First-principles data

r²SCAN predicts that CaNiNb2N4 in No. 63 has a net moment of 0.01 μB per atom. r²SCAN gives TaVPdAu in No. 99 a net moment of 0.00 μB per atom. r²SCAN predicts that Cs2PuO2(OH)2 in No. 2 has a net moment of 0.44 μB per atom. r²SCAN gives Cr2Ni9Al in No. 123 a net moment of 0.29 μB per atom.